a shorted capacitor of polar (Pca21) ZrO2 (111) between Cu(111) electrodes, 6 cation planes thick, fcc Cu strained to fit the film, abrupt single-domain model, polarization counted from cubic fluorite, at the interface that the polarization points toward by r2SCAN+rVV10 (remark: not checked against measurements; the electrode is strained by up to 5.3%) → N$_{contacts}$/A for O(film)–Cu(electrode) 6.6 per nm², shortest distance from a film oxygen atom to an electrode copper atom 2.00 Å, mean interfacial bond length between film O and electrode Cu 2.09 Å, N$_{contacts}$/A for Zr(film)–Cu(electrode) 32.8 per nm², shortest distance from a film zirconium atom to an electrode copper atom 2.89 Å, mean interfacial bond length between film Zr and electrode Cu 3.26 Å
polar Pca2_1 Hf$_{0.5}$Zr$_{0.5}$O$_{2}$(001) slab between the (110) faces of two copper electrodes shorted together, 8 cation planes thick, ordered alloy, fcc Cu strained to fit the film, abrupt single-domain model, polarization counted from cubic fluorite, at the interface that the polarization points toward by r2SCAN+rVV10 (remark: not checked against measurements; the film reconstructed here) → N$_{contacts}$/A for O(film)–Cu(electrode) 5.7 per nm², shortest distance from a film oxygen atom to an electrode copper atom 2.03 Å, mean interfacial bond length between film O and electrode Cu 2.05 Å, N$_{contacts}$/A for Hf(film)–Cu(electrode) 13.3 per nm², shortest distance from a film hafnium atom to an electrode copper atom 2.75 Å, mean interfacial bond length between film Hf and electrode Cu 3.06 Å
a shorted capacitor of tetragonal (P4mm) PbZr0.5Ti0.5O3 (001) between Cu(001) electrodes, 17 cation planes thick, ending in PbO, ordered alloy, fcc Cu strained to fit the film, single domain, at the interface that the polarization points away from by r2SCAN+rVV10 (remark: not checked against measurements; an interface reacted) → N$_{contacts}$/A for O(film)–Cu(electrode) 15.7 per nm², shortest distance from a film oxygen atom to an electrode copper atom 1.97 Å, mean interfacial bond length between film O and electrode Cu 2.06 Å, N$_{contacts}$/A for Pb(film)–Cu(electrode) 12.6 per nm², shortest distance from a film lead atom to an electrode copper atom 2.83 Å, mean interfacial bond length between film Pb and electrode Cu 2.86 Å
a shorted capacitor of polar (Pca21) HfO2 (111) between Cu(111) electrodes, 6 cation planes thick, fcc Cu strained to fit the film, abrupt single-domain model, polarization counted from cubic fluorite, at the interface that the polarization points toward by r2SCAN+rVV10 (remark: not checked against measurements; the electrode is strained by up to 6.2%; an electrode reconstructed) → N$_{contacts}$/A for O(film)–Cu(electrode) 6.7 per nm², shortest distance from a film oxygen atom to an electrode copper atom 2.05 Å, mean interfacial bond length between film O and electrode Cu 2.08 Å, N$_{contacts}$/A for Hf(film)–Cu(electrode) 31.2 per nm², shortest distance from a film hafnium atom to an electrode copper atom 2.79 Å, mean interfacial bond length between film Hf and electrode Cu 3.24 Å